bare TiN(100), N atom (in C3H10NSi; bonded to H and Si, and to Ti of the surface) of the adsorbed product of the step SiMe3(NHSiMe3) → SiMe3* + NHSiMe3*, coverage 0.86 per nm²; r²SCAN on r²SCAN+rVV10 geometries (remark: the program warned about the relaxation's electronic state; the product may have lower forms); initial-state Bader charge of N (no core hole): -1.73 e